Simulation summary

compound; space group; theory; calculated smallest direct gap [eV]
hafnium zirconium oxide HfZr2O6; C2, #5; PBEsol; 4.713